Q: What does r2SCAN meta-GGA give for As substituting for O in monoclinic hafnia (P2_1/c) (O site surrounded by 3 Hf atoms averaging 2.08 Å away, m_tot(q = +3) = 0 μB, m_tot(q = +2) = 1 μB, q = +3 not in its ground-state configuration) (remark: it has rearranged away from the named sites; one charge is never the lowest (negative U); the host also self-traps holes; such values missed their lab check)?
A: The 0 K emission peak width (FWHM) for capture of a VBM hole by the +2 charge state is 0.40 eV.

Q: What does DD-r2SCAN give for a Si antisite on the N site in β-silicon nitride (N site surrounded by 3 Si atoms averaging 1.73 Å away, m_tot(q = 0) = 1 μB, m_tot(q = -1) = 0 μB, q = -1 not in its ground-state configuration) (remark: one charge is never the lowest (negative U); such values missed their lab check)?
A: The emission linewidth at 0 K for electron capture by the 0 charge state is 0.60 eV and the 0 K emission peak width (FWHM) for capture of a VBM hole by the -1 charge state is 0.59 eV.